[DFT-PBEsol] ZnTaNi₂ [P4/mmm]: average DOS within approximately ±0.2 eV of the Fermi level = 0.589 states/eV per atom, isotropic shear modulus μ (Hill approximation) = 71.24 GPa, Hill Young's modulus EH = 190.4 GPa, elastic stiffness coefficient c11 = 258.2 GPa, elastic stiffness coefficient c12 = 157.8 GPa, elastic stiffness coefficient c13 = 170.3 GPa
[DFT-r2SCAN] V₃Re₄Si [Pmmm]: atomic volume = 13.6 A^3/atom